Calculated properties

breaking in water of the indium–oxygen bond of In(OH)₂(H₂O)-OIn(OH)₂(H₂O), a cluster mimicking In₂O₃, by NH₂OH binding through its own oxygen, 3 additional explicit H₂O, etchant at 1 mol L⁻¹, path starting with binding of the new group at the metal center
functional: ωB97M-V/SMD//B3LYP-D4
remark: this method missed its lab check; the metal has fewer neighbors than in many solids, so may react far more easily than its film; the metal may hold too few waters; ωB97M-V's barriers on metals are below measured ones; forms with a further bridge, which can be much lower, were left out
largest free energy barrier at 25 °C measured from the reactants or any preceding minimum: 43.2 kJ mol⁻¹
log10 of the pseudo-first-order Eyring rate constant per bond in s⁻¹ at 25 °C and 1 mol/L etchant: 5.2

the aqueous oxidation of the Si-Si bond of Si(SiH3)3-SiH3 (a cluster model of silicon) by H2O2 with HCl, 3 further explicit waters, etchant at 1 mol/L, its parts already together, one-step oxidation
functional: ωB97M-V/C-PCM//B3LYP-D4
remark: this method missed its lab check
largest free energy barrier at 25 °C measured from the reactants or any preceding minimum: 133.9 kJ mol⁻¹
common logarithm of the transition-state theory (TST) rate per bond per second with 1 molar pre-associated etchant at 25 °C: -10.7

Si-Si bond cleavage in Si(SiH₃)(OH)₂-SiH₃ (a cluster model of silicon) by OH⁻ in aqueous solution, without additional explicit water molecules, etchant 1 mol L⁻¹, associative route
functional: r2SCAN-D4/SMD//B3LYP-D4
remark: this method missed its lab check; with so few waters the barrier may be far off
largest free energy barrier at 25 °C measured from the reactants or any preceding minimum: 57.0 kJ mol⁻¹
log10 of the pseudo-first-order Eyring rate constant per bond in s⁻¹ at 25 °C and 1 mol/L etchant: 2.8

Si–N bond cleavage in Si(CH₃)₃-NHSiH₃ (SiCN cluster model) by HF with H₃PO₄ in aqueous solution, 1 M pre-complexed etchant, +3 explicit H2O, direct reaction, no adduct formed
functional: PBE0-D3(BJ)/SMD//B3LYP-D4
remark: this method missed its lab check; a lower path may exist; ωB97M-V's Si-N barriers are far below those from measured etch rates
largest free energy barrier at 25 °C measured from the reactants or any preceding minimum: 39.7 kJ mol⁻¹
common logarithm of the transition-state theory (TST) rate per bond per second with 1 molar pre-associated etchant at 25 °C: 5.8

cleavage of the Sc–O bond by aqueous OH⁻ in the ScCl₂(H₂O)-OSc(OH)₂(H₂O) cluster model of Sc₂O₃, 3 additional explicit water molecules, 1 M etchant, hydrolysis
functional: r2SCAN-D4/SMD//B3LYP-D4
remark: this method missed its lab check; the metal has fewer neighbors than in many solids, so may react far more easily than its film; the metal may hold too few waters; ωB97M-V's barriers on metals are below measured ones; forms with a further bridge, which can be much lower, were left out
largest free energy barrier at 25 °C measured from the reactants or any preceding minimum: 43.7 kJ mol⁻¹
log10 of the pseudo-first-order Eyring rate constant per bond in s⁻¹ at 25 °C and 1 mol/L etchant: 5.1

Si(CH₃)(OH)₂–OSiH₃ + OH⁻(aq) (Si–O cleavage, low-k SiCOH cluster model), 1 M etchant, 2 more waters treated explicitly, associative channel
functional: LC-ωPBE-D3(BJ)/SMD//B3LYP-D4
remark: this method missed its lab check
largest free energy barrier at 25 °C measured from the reactants or any preceding minimum: 58.9 kJ mol⁻¹
log10 of the pseudo-first-order Eyring rate constant per bond in s⁻¹ at 25 °C and 1 mol/L etchant: 2.5

cleavage of the Y–O bond by H₂O₂ (O–O bond retained) in water for the Y(OH)₂(H₂O)-OY(OH)₂(H₂O) cluster model of Y₂O₃, 1 M etchant, 3 extra explicit solvent waters, competing path to the lowest found, bond from metal to incoming group forms first
functional: PBE0-D3(BJ)/SMD//B3LYP-D4
remark: this method missed its lab check; the metal has fewer neighbors than in many solids, so may react far more easily than its film; the metal may hold too few waters; ωB97M-V's barriers on metals are below measured ones; forms with a further bridge, which can be much lower, were left out
largest free energy barrier at 25 °C measured from the reactants or any preceding minimum: 41.2 kJ mol⁻¹

cleavage of the Si–N bond by aqueous H₂F₃⁻ in the Si(CH₃)(OH)₂-NHSiH₃ cluster model of SiCN, 1 M etchant, 3 more waters treated explicitly, associative channel
functional: LC-ωPBE-D3(BJ)/SMD//B3LYP-D4
remark: this method missed its lab check; ωB97M-V's Si-N barriers are far below those from measured etch rates
largest free energy barrier at 25 °C measured from the reactants or any preceding minimum: 59.1 kJ mol⁻¹
log10 of the pseudo-first-order Eyring rate constant per bond in s⁻¹ at 25 °C and 1 mol/L etchant: 2.4

Ge(OH)₃-GeH₃/H2O etch reaction (germanium cluster model, Ge-Ge bond breaking, NH₃-assisted, aqueous), 1 M etchant, 3 more waters treated explicitly, associative channel
functional: PBE0-D3(BJ)/SMD//B3LYP-D4
remark: this method missed its lab check; ωB97M-V's barriers for Ge and SiGe are far above those from measured etch rates
largest free energy barrier at 25 °C measured from the reactants or any preceding minimum: 102.8 kJ mol⁻¹
log10 of the pseudo-first-order Eyring rate constant per bond in s⁻¹ at 25 °C and 1 mol/L etchant: -5.2

Si–N bond-breaking reaction between HF₂⁻ and a cluster mimicking silicon nitride (Si(NH₂)₃-NH₂) under aqueous conditions, extra explicit waters: 6, etchant: 1 M, mechanism: associative, path: alternative to the lowest found
functional: ωB97M-V/C-PCM//B3LYP-D4
remark: this method missed its lab check; ωB97M-V's Si-N barriers are far below those from measured etch rates
largest free energy barrier at 25 °C measured from the reactants or any preceding minimum: 42.0 kJ mol⁻¹

aqueous ScCl₂(H₂O)-NHSc(OH)₂(H₂O) + HCl reaction (Sc–N cleavage, ScN cluster model), route starting with metal binding of the new group, in 1 M pre-associated etchant with 3 extra explicit solvent waters
functional: r2SCAN-D4/SMD//B3LYP-D4
remark: this method missed its lab check; the metal has fewer neighbors than in many solids, so may react far more easily than its film; the metal may hold too few waters; ωB97M-V's barriers on metals are below measured ones; forms with a further bridge, which can be much lower, were left out
largest free energy barrier at 25 °C measured from the reactants or any preceding minimum: 53.7 kJ mol⁻¹
common logarithm of the transition-state theory (TST) rate per bond per second with 1 molar pre-associated etchant at 25 °C: 3.4

the aqueous cleavage of the Ti-O bond of Ti(OH)3-OTi(OH)3 (a cluster model of TiO2) by H2PO4⁻, 3 further explicit waters, etchant at 1 mol/L, a path on which the metal first binds the new group
functional: r2SCAN-D4/SMD//B3LYP-D4
remark: this method missed its lab check; the metal has fewer neighbors than in many solids, so may react far more easily than its film; the metal may hold too few waters; ωB97M-V's barriers on metals are below measured ones; forms with a further bridge, which can be much lower, were left out
Δ‡G at 25 °C (greatest increase from the reactants or any preceding local minimum, counting those off the path): 57.2 kJ mol⁻¹
log10 of the pseudo-first-order Eyring rate constant per bond in s⁻¹ at 25 °C and 1 mol/L etchant: 2.8

Si–Br cleavage through HF-assisted water attack on SiH₃-Br in aqueous solution, 1 M etchant, 3 more waters treated explicitly, associative channel
functional: ωB97M-V/C-PCM//B3LYP-D4
remark: this method missed its lab check; another of the molecules may react from a side branch more easily; another path, with a much lower barrier, may be taken instead; rough, as its top isn't a saddle
largest free energy barrier at 25 °C measured from the reactants or any preceding minimum: 33.1 kJ mol⁻¹
log10 of the pseudo-first-order Eyring rate constant per bond in s⁻¹ at 25 °C and 1 mol/L etchant: 7.0

the aqueous cleavage of the Si-C bond of Si(OH)F2-CH3 (a cluster model of a low-k organosilicate) by OH⁻ with N(CH3)4⁺, 3 further explicit waters, etchant at 1 mol/L, its parts already together, associative path
functional: ωB97M-V/C-PCM//B3LYP-D4
remark: this method missed its lab check
largest free energy barrier at 25 °C measured from the reactants or any preceding minimum: 145.6 kJ mol⁻¹
common logarithm of the transition-state theory (TST) rate per bond per second with 1 molar pre-associated etchant at 25 °C: -12.7

aqueous cleavage of the Si-Si bond of SiH(OSiH3)2-SiH3 (a cluster model of silicon's native oxide) by F⁻ with NH4⁺, with 3 extra water molecules treated explicitly, 1 mol L⁻¹ preassembled etchant, via an associative pathway
functional: ωB97M-V/C-PCM//B3LYP-D4
remark: this method missed its lab check; B3LYP-D4 and ωB97M-V disagree, so the saddle may be misplaced
largest free energy barrier at 25 °C measured from the reactants or any preceding minimum: 58.4 kJ mol⁻¹
common logarithm of the transition-state theory (TST) rate per bond per second with 1 molar pre-associated etchant at 25 °C: 2.6

the aqueous cleavage of the Sn-O bond of Sn(OH)3-OSn(OH)3 (a cluster model of SnO2) by F⁻, 6 further explicit waters, etchant at 1 mol/L, a path on which the metal first binds the new group
functional: PBE0-D3(BJ)/SMD//B3LYP-D4
remark: this method missed its lab check; rough, as its top isn't a saddle; the metal has fewer neighbors than in many solids, so may react far more easily than its film; the metal may hold too few waters; ωB97M-V's barriers on metals are below measured ones; forms with a further bridge, which can be much lower, were left out
largest free energy barrier at 25 °C measured from the reactants or any preceding minimum: 42.4 kJ mol⁻¹
log10 of the pseudo-first-order Eyring rate constant per bond in s⁻¹ at 25 °C and 1 mol/L etchant: 5.4

Si–Ge oxidation reaction between HO₂⁻ and the SiH₂(GeH₃)–GeH₃ molecular cluster model of SiGe in aqueous solution, 1 M etchant, 2 extra explicit solvent waters, competing path to the lowest found, oxidation in multiple steps
functional: ωB97M-V/SMD//B3LYP-D4
remark: this method missed its lab check; rough, as a constrained structure stands in for a saddle; ωB97M-V's barriers for Ge and SiGe are far above those from measured etch rates
largest free energy barrier at 25 °C measured from the reactants or any preceding minimum: 64.7 kJ mol⁻¹

the aqueous cleavage of the Zn-S bond of Zn(OH)(H2O)2-SH (a cluster model of ZnS) by HCl, 3 further explicit waters, etchant at 1 mol/L, its parts already together, a path on which the metal first binds the new group
functional: ωB97M-V/SMD//B3LYP-D4
remark: this method missed its lab check; the metal has fewer neighbors than in many solids, so may react far more easily than its film; the metal may hold too few waters; ωB97M-V's barriers on metals are below measured ones
largest free energy barrier at 25 °C measured from the reactants or any preceding minimum: 61.5 kJ mol⁻¹
common logarithm of the transition-state theory (TST) rate per bond per second with 1 molar pre-associated etchant at 25 °C: 2.0

aqueous Sn(OH)₃-OSn(OH)₃ + H₃PO₄ reaction (Sn–O cleavage, SnO₂ cluster model), with 1 additional explicit H₂O, etchant 1 mol/L, path beginning with the incoming ligand binding to the metal
functional: ωB97M-V/C-PCM//B3LYP-D4
remark: this method missed its lab check; rough, as its top isn't a saddle; the metal has fewer neighbors than in many solids, so may react far more easily than its film; the metal may hold too few waters; ωB97M-V's barriers on metals are below measured ones; forms with a further bridge, which can be much lower, were left out
Δ‡G at 25 °C (greatest increase from the reactants or any preceding local minimum, counting those off the path): 71.0 kJ mol⁻¹
log10 of the pseudo-first-order Eyring rate constant per bond in s⁻¹ at 25 °C and 1 mol/L etchant: 0.4

the aqueous cleavage of the Si-O bond of Si(C6H5)(OH)2-OSiH3 (a cluster model of a low-k film or a silane's monolayer) by H3PO4, 3 further explicit waters, etchant at 1 mol/L, an alternative to the lowest path found, associative path
functional: ωB97M-V/SMD//B3LYP-D4
remark: this method missed its lab check
largest free energy barrier at 25 °C measured from the reactants or any preceding minimum: 80.9 kJ mol⁻¹

aqueous cleavage of the Si-O bond of Si(OSiH3)2(CH3)-OSiH3 (a cluster model of a low-k organosilicate) by water (helped by acetic acid), extra explicit waters: 3, etchant: 1 M, mechanism: associative, path: alternative to the lowest found
functional: ωB97M-V/C-PCM//B3LYP-D4
remark: this method missed its lab check
largest free energy barrier at 25 °C measured from the reactants or any preceding minimum: 114.5 kJ mol⁻¹